Calculated properties

Fe₃Ag₅CoNi (space group Pm) by GGA-PBEsol => ΔH_f 0.39 eV/atom
Mg₄CoSTe₄ (space group I4̄) by mBEEF (remark: doubtful: it includes the strain energy of another functional's geometry) => ΔH_f -0.93 eV/atom